DFT results

Crystal, Space group, System, Theory, Remark, "r_min(Co–As), charge state q = 0 [Å]", Magnitude of the Co displacement from its lattice site for defect charge 0 [Å]
CuAu-ordered GaAlAs2, P-4m2, "substitutional cobalt on the aluminum site, an ordered alloy", r²SCAN, this charge state isn't settled, 2.35, 0.01
In3AlAs4 (indium aluminum arsenide), P-43m, "substitutional cobalt on the indium site, an ordered alloy", r2SCAN+rVV10, this charge state isn't settled, 2.39, 0.01